Simulation summary

When NaLi3Se2 (space group P-4m2) is calculated with DFT-HSE06, the theoretical least direct gap is 3.85 eV, the density is 2.79 g/cm³ and the energy above competing phases is 50 meV/atom. When Ba3Ag4S5 (space group R-3m) is calculated with DFT-HSE06, the theoretical least direct gap is 2.26 eV.